Calculated properties

crystal  space group  theory  result  measured
palladium monogermanide  Cmcm  DFT-r2SCAN  calculated density 9.23 g/cm3; E<sub>hull</sub> (compound itself excluded from the hull) 187 meV/atom; cohesive energy 4.22 eV/atom; electronic density of states at the Fermi level N(E<sub>F</sub>) 0.33 per eV per atom  -
As1 K2 Mn2 O8 V1  R3  r2SCAN+U  calculated density 3.29 g/cm3; E<sub>hull</sub> (compound itself excluded from the hull) -18 meV/atom  -
H2 Li1 Pd1  I4<sub>1</sub>/amd  DFT-r2SCAN  calculated density 5.85 g/cm3; E<sub>hull</sub> (compound itself excluded from the hull) -47 meV/atom; cohesive energy 2.98 eV/atom; electronic density of states at the Fermi level N(E<sub>F</sub>) 0.08 per eV per atom  -
AlSiCN  P3m1  r2SCAN+U  calculated density 3.24 g/cm3; E<sub>hull</sub> (compound itself excluded from the hull) 38 meV/atom  -
Au1 Cu2 P1 Se4  I-42m  DFT-r2SCAN  calculated density 6.45 g/cm3; E<sub>hull</sub> (compound itself excluded from the hull) 58 meV/atom; cohesive energy 3.21 eV/atom  -
Li1 P1 Ru1  P4/nmm  DFT-PBEsol  calculated density 5.13 g/cm3; electronic density of states at the Fermi level N(E<sub>F</sub>) 0.31 per eV per atom  -
GeS2  P-4m2  r2SCAN+rVV10  calculated density 3.36 g/cm3; E<sub>hull</sub> (compound itself excluded from the hull) 34 meV/atom; cohesive energy 3.77 eV/atom  GeS2 (orthorhombic, Fdd2): density 2.94 g/cm³ (287 K); GeS2 (phase not stated): cohesive energy 3.63 eV per atom (heats of formation)
Cl1 Cs2  R-3m  vdW-DF3-opt2  calculated density 2.75 g/cm3; E<sub>hull</sub> (compound itself excluded from the hull) 68 meV/atom; electronic density of states at the Fermi level N(E<sub>F</sub>) 0.43 per eV per atom  -
Ga1 Li1 Zn1  Pnma  DFT-r2SCAN  calculated density 5.38 g/cm3; cohesive energy 2.18 eV/atom; electronic density of states at the Fermi level N(E<sub>F</sub>) 0.125 per eV per atom  -
H6 Na2 Pd1  Fm-3m  r2SCAN+rVV10  calculated density 2.81 g/cm3; E<sub>hull</sub> (compound itself excluded from the hull) -7 meV/atom; cohesive energy 2.55 eV/atom  -
Ga1 Ge1 Ni3 Zn1  P-6m2  DFT-r2SCAN  calculated density 7.68 g/cm3; cohesive energy 3.95 eV/atom; electronic density of states at the Fermi level N(E<sub>F</sub>) 0.496 per eV per atom  -
Ru1 Si7  R-3  DFT-r2SCAN  calculated density 3.87 g/cm3; E<sub>hull</sub> (compound itself excluded from the hull) 198 meV/atom; cohesive energy 4.89 eV/atom  -
F12 S2 Si1  P-3  r2SCAN+rVV10  calculated density 2.62 g/cm3; E<sub>hull</sub> (compound itself excluded from the hull) 13 meV/atom; cohesive energy 3.74 eV/atom  -
Al1 B4 Co1  Cmmm  DFT-r2SCAN  calculated density 4.40 g/cm3; E<sub>hull</sub> (compound itself excluded from the hull) 214 meV/atom; cohesive energy 5.46 eV/atom; electronic density of states at the Fermi level N(E<sub>F</sub>) 0.26 per eV per atom  -
Cu1 Mo2 O7  C2  DFT-r2SCAN  calculated density 4.48 g/cm3; cohesive energy 5.27 eV/atom  -
Mg1 N3 Ti1 V1  P6<sub>3</sub>mc  DFT-r2SCAN  calculated density 4.96 g/cm3; E<sub>hull</sub> (compound itself excluded from the hull) 34 meV/atom; cohesive energy 5.70 eV/atom; electronic density of states at the Fermi level N(E<sub>F</sub>) 0.03 per eV per atom  -